First-principles data

one substitutional nickel atom on the molybdenum sublattice 2.3 Å beneath the Mo/Si-terminated (110) facet of tetragonal-phase MoSi$_2$; r²SCAN+rVV10 on rescaled rev-vdW-DF2 geometries (remark: the same calculation in rev-vdW-DF2 missed its lab check on pure metals); E$_{sub}$ (Ni replacing Mo, vs. solid Mo and FM solid Ni) 2.25 eV; impurity segregation energy, E(this site) − E(same site type 4.6 Å deep) -0.19 eV